DFT results

| formula | system | functional | remark | In–In distance of closest approach in the simulation cell [Å] | minimum In–O distance reached in the cell [Å] | minimum In–Zn distance reached in the cell [Å] | O–O distance of closest approach in the simulation cell [Å] | minimum O–Zn distance reached in the cell [Å] | Zn–Zn distance of closest approach in the simulation cell [Å] |
|---|---|---|---|---|---|---|---|---|---|
| InGaZnO₄ | O PKA, layered, Ga/Zn ordering, b < a < c, PKA with 2 Ga and 2 Zn nearest neighbours, 182 atoms at 0 K, fired in the [1 -0.3 -0.75] direction, 42° from the closest bond, track passing 0.3 Å from the O atom 2.6 Å ahead, one simulation of a 24.8 eV kick | r²SCAN molecular dynamics | may be off, as a trajectory didn't conserve energy well | 3.04 | 1.71 | 3.16 | 1.15 | 1.55 | 2.43 |